First-principles data

formula	symmetry	method	result
Eu3BO7P	R3m, rhombohedral	r2SCAN+rVV10	ΔE_f -3.09 eV/atom
Na2GeCl6	Fm-3m, cubic	r2SCAN+rVV10	ΔE_f -1.46 eV/atom
Be2NaF5	Cm, monoclinic	r2SCAN+rVV10	net spin moment 0.00 μ_B/atom
Rb3Te2S	P-62m, hexagonal	DFT-HSE06	theoretical lowest direct bandgap 1.74 eV